Simulation summary

compound  symmetry  case  method  remark  result  expt.
SiO2  Ima2  +2.25% biaxial strain in the (100) plane, other dimensions held  DFT-r2SCAN  -  average electron effective mass 0.62 m_e  SiO2 (amorphous): electron mass = 0.5 m_e (film, tunnelling effective mass, thermally grown thin oxide, Fowler-Nordheim tunnelling)
Cl2CuF2Lu  P4mm  -  r2SCAN+rVV10  doubtful  hole eff. mass (directional harmonic avg.) 0.979 m_e  -
As2Cl2CrV  P-6m2  -  rev-vdW-DF2  -  unit-cell parameter a 3.064 Å; c lattice constant 26.41 Å; crystallographic density D_x 5.006 g/cm^3; mean nearest-neighbour (NN) spacing 2.425 Å; shortest bond length from Cl to its first coordination sphere 2.308 Å; longest Cl bond length in the first coordination shell 2.389 Å  -
hexagonal cesium magnesium chloride  -  (0001) in-plane biaxial strain of -3%  revTPSS  -  energy difference ΔE with respect to the unstrained lattice 6.279 meV per atom; mean in-plane stress (negative in compression) -1.145 GPa  -